Calculated properties

Sr5Nb2V2O15 [P3m1] by r2SCANh (remark: doubtful: it includes the strain energy of another functional's geometry) → mixing enthalpy with respect to P-3m1 Sr5Nb4O15 and P-3m1 Sr5V4O15 8.029 meV per atom